Simulation summary

short-circuited Cu(001)/PbTiO3(001)/Cu(001) capacitor with a tetragonal P4mm film, N = 17 cation planes, TiO2-terminated, fcc Cu with the film's in-plane lattice constant, sharp-interface single-domain model, plane 1 at the interface the polarization vector points away from by r²SCAN+rVV10 (remark: not checked against measurements; the electrode is strained by up to 8.7%) → local density of states at the Fermi energy in cation plane 13 0.51 per eV per cation, local density of states at the Fermi energy in cation plane 14 0.0077 per eV per cation, local density of states at the Fermi energy in cation plane 15 0.95 per eV per cation, local density of states at the Fermi energy in cation plane 16 0.034 per eV per cation, local density of states at the Fermi energy in cation plane 17 1.1 per eV per cation
a shorted capacitor of tetragonal (P4mm) PbZr0.5Ti0.5O3 (001) between Au(001) electrodes, 17 cation planes thick, ending in PbO, ordered alloy, fcc Au strained to fit the film, abrupt single-domain model, planes counted from the interface that the polarization points away from by r²SCAN+rVV10 (remark: not checked against measurements) → local density of states at the Fermi energy in cation plane 13 3.4e-05 per eV per cation, local density of states at the Fermi energy in cation plane 14 0.00057 per eV per cation, local density of states at the Fermi energy in cation plane 15 0.0023 per eV per cation, local density of states at the Fermi energy in cation plane 16 0.014 per eV per cation, local density of states at the Fermi energy in cation plane 17 0.074 per eV per cation